{"compound": "Mn8PdSi15O40", "space_group": "P-1", "method": "r²SCAN+U", "formation enthalpy [eV/atom]": -2.67}
{"compound": "CaLaSbO", "space_group": "P4/nmm", "method": "r²SCAN+rVV10", "formation enthalpy [eV/atom]": -2.38}
{"compound": "NaSiO(OH)3", "space_group": "P63", "method": "r²SCAN+rVV10", "formation enthalpy [eV/atom]": -1.92}
{"compound": "PaPdGa4Sn", "space_group": "Pmm2", "method": "r²SCAN", "formation enthalpy [eV/atom]": -0.39}
{"compound": "SnTe", "space_group": "Pnma", "method": "r²SCAN+rVV10", "formation enthalpy [eV/atom]": -0.28, "measured": "SnTe (Fm-3m): formation enthalpy -14.5 kcal/mol (298 K)"}
{"compound": "AgAl2O4", "space_group": "P21/m", "method": "r²SCAN", "formation enthalpy [eV/atom]": -2.35}
{"compound": "ThCoH2", "space_group": "Cmcm", "method": "r²SCAN", "formation enthalpy [eV/atom]": -0.39}
{"compound": "NaBe6Br13", "space_group": "R-3", "method": "r²SCAN+rVV10", "formation enthalpy [eV/atom]": -1.11}
{"compound": "Sr6SnO8", "space_group": "Fm-3m", "method": "r²SCAN", "formation enthalpy [eV/atom]": -2.79}
{"compound": "KNaGa2Ti4O12", "space_group": "P21/m", "method": "r²SCAN+rVV10", "formation enthalpy [eV/atom]": -2.86}
{"compound": "Sr3GeO5", "space_group": "Pa-3", "method": "PBEsol", "formation enthalpy [eV/atom]": -2.61}
{"compound": "Mn4ScN5", "space_group": "C2/m", "method": "r²SCAN", "formation enthalpy [eV/atom]": -0.87}